DFT results

## an O vacancy holding one H in amorphous InGaZnO4 of low density (5.53 g/cm³), charge -1, with H bonded to In at 1.69 Å, and 2.50 Å from the nearest O
r2SCAN results
remark: a learned potential made the glass; this method's wavenumbers just missed their lab check
maximum harmonic vibrational wavenumber of H: 1876 cm-1
Q$_{B}$(H): -0.26 e